Simulation summary

| Compound | Symmetry | Method | Formation enthalpy [eV/atom] |
|---|---|---|---|
| Mo2SSeTe2 | C2/m | r²SCAN+D3(BJ) | -0.55 |